compound, case, method, remark, ¹⁷O quadrupole coupling constant (C_Q) [MHz], EFG asymmetry parameter η
low-density amorphous structure of InGaZnO4 at 4.75 grams per cubic centimetre, "O atom (bonded to 2 In and 2 Zn; 3.89 Å from the defect) at interstitial H (charge -1; as a hydroxyl; nearest metals Zn at 2.5 Å, In at 2.6 Å, Zn at 2.6 Å, In at 3.0 Å and Zn at 3.0 Å)", r2SCAN, "such values missed their lab check; a learned potential made the glass; it may ionize in a larger cell; metals trap two of the electrons, and in HSE06 such forms are almost never as stable as charge +1", -2.26, 0.72